With r2SCAN+rVV10, we obtain for Tl5Br2Cl3 (C2/m) a mean Bader charge (Tl) of 0.70 e, a mean Bader charge (Br) of -0.68 e and a mean Bader charge (Cl) of -0.71 e. Calculations on Ba2Fe2OSe2F2 (I4/mmm) with r²SCAN yield an electrons per atom (filled shells, Ba 5p) of 6.0, a band centre from the valence band top (filled shells, Ba 5p) of -12.83 eV, an electrons per atom (filled shells, Fe 3d) of 6.3, a band centre from the valence band top (filled shells, Fe 3d) of -3.05 eV, an electrons per atom (filled shells, O 2p) of 5.2 and a band centre from the valence band top (filled shells, O 2p) of -4.70 eV.